Simulation summary

- diamond cubic Si, C$_{\mathrm{Si}}$–C$_{\mathrm{i}}$, energetically preferred configuration in each charge state: HSE (remark: the spin is unsure) (0/-1) charge transition level above the VBM at -1.5% hydrostatic volume change 1.069 eV, (0/-1) charge transition level above the VBM at +1.5% hydrostatic volume change 1.109 eV, (0/-1) charge transition level above the VBM at -1% strain under uniaxial stress along [110], most favorable defect orientation 0.991 eV, (0/-1) charge transition level above the VBM at +1% strain under uniaxial stress along [110], most favorable defect orientation 1.032 eV
- hydroxylated m-HfO$_{2}$($\bar{1}$11) with terminal and bridging OH coverages of 2.3 and 2.3 nm⁻², surface Hf atom (bonded to 6 O, and to N of the adsorbate; 1.5 Å below the adsorbate-free surface's top heavy atom) beside the adsorbed product of the step O-H* + O-Hf(C5H5)(NMe2)2* → (O)2Hf(C5H5)(NMe2)* + HNMe2 (earlier: HfCp(NMe2)3 binds at O-H and loses NMe2 as HNMe2), adsorbed at an areal density of 0.76/nm²: HSE06 ΔSCF on r2SCAN+rVV10 geometries (remark: its lab check passed, but had no case like this; the product may have lower forms; less sure for a transition metal in a compound) ΔBE(Hf 4f7/2) vs. the substrate peak -0.07 eV
- gaseous GeEtCl3, name: trichloro(ethyl)germane: ωB97M-V//ωB97X-D3(BJ) (remark: not checked against measurements) vertical ionization energy 11.01 eV, adiabatic ionization energy (AIE) 10.14 eV, adiabatic electron affinity (AEA) 1.26 eV, first VDE of the corresponding monoanion 3.11 eV
- β-SiC, Sc$_{\mathrm{C}}$, +1 charge state, Sc relaxes to an interstitial-like position next to the vacated site: r²SCAN d(Sc–C) for the 3 closest C neighboring Sc or its starting site 2.15 Å, Sc–C stretching force constant for the 3 nearest C atoms among the neighbors of Sc and of its initial site 8.6 eV/Å², d(Sc–Si) for the 3 closest Si neighboring Sc or its starting site 2.32 Å, Sc–Si stretching force constant for the 3 nearest Si atoms among the neighbors of Sc and of its initial site 15.1 eV/Å², Sc–Si distance (4th nearest Si among the neighbors of Sc and of its original site) 2.95 Å, stretching constant k(Sc–Si) for the 4th nearest Si among atoms neighboring Sc or its starting site 1.7 eV/Å²